Computed values

YAsO<sub>3</sub> in P4<sub>1</sub>2<sub>1</sub>2 / r²SCAN+rVV10 / density: 5.00 g/cm³ / energy above competing phases: 24 meV/atom / cohesive energy: 5.89 eV/atom
LiAgIn<sub>2</sub>Te<sub>4</sub> in Pc / r2SCAN / lattice thermal conductivity along a at 300 K by the Boltzmann equation in r2SCAN: 1.82 W/(m K) / lattice thermal conductivity along b at 300 K by the Boltzmann equation in r2SCAN: 1.74 W/(m K) / lattice thermal conductivity along c at 300 K by the Boltzmann equation in r2SCAN: 1.92 W/(m K) / free path beyond which half of the heat is carried at 300 K by the Boltzmann equation in r2SCAN: 118.1 nm / mean lattice thermal conductivity with one isotope of each element at 300 K by the Boltzmann equation in r2SCAN: 1.84 W/(m K) / share of the heat-carrying phonons' scattering that is by four-phonon collisions in r2SCAN at 300 K: 27 %
Zn2IBr5 in C2, (10-1) surface / r2SCAN / surface energy: 0.18 J/m²
Mg<sub>4</sub>Ti<sub>3</sub>O<sub>10</sub> in P-1 / DD-RSH-CAM / theoretical band gap: 6.33 eV
Mg<sub>4</sub>Pt<sub>3</sub>H<sub>5</sub> in I4mm / r2SCAN / net magnetic moment: 0.00 μB per atom
Y<sub>2</sub>GeO<sub>5</sub> in Pnma / HSE06 / theoretical band gap: 5.41 eV
In6TeO12 in R-3, temperature: 900, bands: hse06, carriers: electrons, doping: 19 / strained cells' stresses (r²SCAN) / longitudinal modulus, as AMSET was given it: 258 GPa
As2S3 in P31 / r²SCAN+rVV10 / net magnetic moment: 0.00 μB per atom
GeAs<sub>2</sub>S in Pmn2<sub>1</sub> / HSE06 / theoretical least direct gap: 0.95 eV / theoretical band gap with spin-orbit coupling: 0.94 eV
ordered Sr<sub>2</sub>AlTa<sub>0.375</sub>Nb<sub>0.625</sub>O<sub>6</sub> in R-3m / HSE06 / theoretical band gap: 4.74 eV
CaAl<sub>2</sub>C<sub>2</sub> in P-3m1 / HSE06's gap, shifted by Allen-Heine-Cardona theory (r²SCAN) and a learned potential's expansion (of a structure that only it relaxed) / band gap at 300 K, with r2SCAN's phonons: 1.44 eV
ordered inverse spinel Mg<sub>2</sub>SnO<sub>4</sub> in P4<sub>1</sub>22 / G₀W₀@r²SCAN / least direct gap by G0W0 from r2SCAN: 5.88 eV / excess of the least direct gap over the band gap by G0W0 from r2SCAN: 0.09 eV